| formula | space group | method | remark | result |
|---|---|---|---|---|
| Y3Zn3Ge | Imm2 | r²SCAN | - | volume 22.3 Å³/atom |
| SrAl2Se2S2 | Cccm, No. 66 | r2SCAN+rVV10 | - | hole mass (along c) 0.39 m_e; hole mass (along a) 1.5 m_e; hole mass (along b) 4.7 m_e |
| PrNi4Cd | F-43m, No. 216 | r²SCAN | - | absorption of a small sphere in water (400 to 700 nm) 19 μm²/μm³; absorption of a small sphere in water (700 to 1350 nm) 4.0 μm²/μm³ |
| HfGeS | P4/nmm, No. 129 | r²SCAN | - | permittivity at 633 nm (ε1) 12; permittivity at 633 nm (ε2) 12 |
| CuPd2Te6 | P-31m, No. 162 | r2SCAN+rVV10 | - | states at the Fermi level per eV per atom of its element (Cu 3d) 0.27; states at the Fermi level per eV per atom of its element (Pd 4d) 0.30; states at the Fermi level per eV per atom of its element (Te 5s) 0.030; states at the Fermi level per eV per atom of its element (Te 5p) 0.59 |
| ordered Sr3.5Ca0.5PdO6 | R32, No. 155 | r²SCAN | - | bulk modulus 107 GPa |
| C36H28CuN2O2 | P-1, No. 2 | r2SCAN+rVV10 shifted to the HSE06 gap | - | onset of direct absorption at 1 per μm 3.16 eV; calculated onset above band gap 0.36 eV; onset of direct absorption at 10 per μm 3.32 eV; direct absorption at 589 nm 0.00 per μm; efficiency of an ideal solar cell 0.5 μm thick by direct absorption 3.0 % |
| Ba3Zn2In3 | C2/m, No. 12 | r²SCAN | - | unscreened plasma energy of free electrons 3.06 eV; least unscreened plasma energy over polarisations 2.02 eV; lowest plasmon 9.37 eV; plasmonic quality −ε1/ε2 at 633 nm 0.46; sunlight absorbed by an opaque piece 42 %; daylight through a 10 nm film 37 % |
| Cu2Au6Ga | P42/mnm, No. 136 | r²SCAN | - | volume 15.9 Å³/atom |
| Ca3La3Ni4 | Amm2, No. 38 | r²SCAN | - | states at the Fermi level per eV per atom of its element (Ca 3d) 0.48; states at the Fermi level per eV per atom of its element (La 5d) 0.93; states at the Fermi level per eV per atom of its element (La 4f) 0.075; states at the Fermi level per eV per atom of its element (Ni 3d) 0.34 |
| V5Mo7 | C2/m | r²SCAN | - | interband ε2 (0.5 eV) 66; interband ε2 (0.75 eV) 50; interband ε2 (1 eV) 41; interband ε2 (1.25 eV) 39; interband ε2 (1.5 eV) 33; interband ε2 (2 eV) 27 |
| V12PtSi3 | Pmmm, No. 47 | r²SCAN | - | reflectance (450 nm) 59 %; reflectance (550 nm) 63 %; reflectance (633 nm) 64 %; reflectance (650 nm) 64 % |
| VNi9Ge2 | P4/mmm, No. 123 | r²SCAN | metallic, and in good metals electrons carry most of the heat | bulk over shear modulus 2.21; longitudinal sound speed 6.24 km/s; transverse sound speed 3.32 km/s; mean sound speed 3.70 km/s; Debye temperature 496 K; minimum lattice thermal conductivity 1.5 W/(m K) |
| Li2BaAs2 | I4/mmm, No. 139 | r²SCAN | - | formation energy -1.03 eV/atom |
| CaMg3Cu2 | P6/mmm, No. 191 | r²SCAN | - | mean Bader basin volume (Ca) 16.0 Å³; mean Bader basin volume (Mg) 10.1 Å³; mean Bader basin volume (Cu) 38.7 Å³ |
| La8As3PS4 | R-3m, No. 166 | r2SCAN+rVV10 | - | field gradient Vzz (As) 1.21 ×10²¹ V/m²; field gradient's asymmetry (As) 0.03; quadrupole coupling size (As) 9.13 MHz; highest NQR line (As) 4.57 MHz; field gradient Vzz (P) 0.50 ×10²¹ V/m²; field gradient's asymmetry (P) 0.00 |
| LaAgTe2 | Amm2 | HSE06 | - | calculated band gap 0.59 eV |
| Sc6Ag5 | Immm | r²SCAN | - | nearest neighbours (Sc–Ag) 2.88 Å |
| Sc6Ru5Pt | Immm, No. 71 | r²SCAN | - | states at the Fermi level per eV per atom of its element (Sc 3d) 0.43; states at the Fermi level per eV per atom of its element (Ru 4d) 0.37; states at the Fermi level per eV per atom of its element (Pt 5d) 0.11 |
| Pr2GeBrCl | P3m1 | r2SCAN+rVV10 | - | hole mass (in the ab plane) 0.79 m_e; hole mass (along c) 11 m_e |
| MgBeO2 | Pna21, No. 33 | r²SCAN | - | mean electron effective mass 0.44 m_e |
| AsSF | P21/m, No. 11 | r2SCAN+rVV10 | - | elastic constant (C46) -3.1 GPa |
| CaCoIrP2 | I-4m2 | r²SCAN | - | field gradient Vzz (Ca) -1.10 ×10²¹ V/m²; field gradient's asymmetry (Ca) 0.03; quadrupole coupling size (Ca) 1.09 MHz; highest NQR line (Ca) 0.233 MHz; field gradient Vzz (Co) -1.61 ×10²¹ V/m²; field gradient's asymmetry (Co) 0.04 |
| La3IrC4 | C2/m, No. 12 | r²SCAN | - | electrons per atom (filled shells, La 5d) 2.0; band centre from the Fermi level (filled shells, La 5d) -2.87 eV; electrons per atom (filled shells, La 4f) 0.2; band centre from the Fermi level (filled shells, La 4f) -2.50 eV; electrons per atom (filled shells, Ir 5d) 7.7; band centre from the Fermi level (filled shells, Ir 5d) -3.42 eV |
| Mg2PtSn2 | P-1 | r²SCAN | - | volume 22.0 Å³/atom |
| C14H14IN3O3S | P-1, No. 2 | r2SCAN+rVV10 | - | electrons per atom (filled shells, C 2p) 2.8; band centre from the valence band top (filled shells, C 2p) -5.33 eV; electrons per atom (filled shells, H 1s) 0.7; band centre from the valence band top (filled shells, H 1s) -5.87 eV; electrons per atom (filled shells, O 2p) 4.7; band centre from the valence band top (filled shells, O 2p) -3.83 eV |
| Li2CuSn | F-43m, No. 216 | r²SCAN | - | plasma frequency 6.87 eV; rms Fermi velocity 10.5 ×10⁵ m/s; resistivity times mean free path 11.1 ×10⁻¹⁶ Ω m² |
| Sr2Ti6O11N2 | Cm, No. 8 | r²SCAN | - | volume 12.5 Å³/atom |
| Rb4TlO3 | Cc, No. 9 | r2SCAN+rVV10 | - | mean Bader basin volume (Rb) 27.7 Å³; mean Bader basin volume (Tl) 32.2 Å³; mean Bader basin volume (O) 18.9 Å³ |
| C8H14 | P21/c, No. 14 | r2SCAN+rVV10 | - | mean electron effective mass 2.50 m_e |
| CaAgAu2Ga2 | P-3m1 | r²SCAN | - | permittivity at 633 nm (ε1) -7.7; permittivity at 633 nm (ε2) 15 |
| AcNiIrO6 | P312, No. 149 | r2SCAN+U | - | mean Bader basin volume (Ni) 7.6 Å³; mean Bader basin volume (Ac) 22.4 Å³; mean Bader basin volume (Ir) 10.7 Å³; mean Bader basin volume (O) 13.6 Å³ |